TM predicts that Bi2AuK2Cs3 (R-3m) (strained +1.8% in shear between [0001] and [11-20]) has a theoretical band gap of 0.55 eV.
HSE06 gives Al7N3Sb2As2 (P1) (keeping the Ga7N3Sb2As2 lattice) a theoretical band gap of 1.30 eV.
In the lab, unstrained CdCu2SiS4 (wurtz-stannite, Pmn21) shows a band gap of 2.45 eV (300 K, indirect). HSE06 gives wurtz-stannite CdCu2SiS4 ((010) biaxial strain, ε = -0.75%) a theoretical band gap of 2.42 eV.
WC predicts that MoFeGa (Imm2) (spins up-up-down) has a magnetic moment of 0.00 μ_B/atom.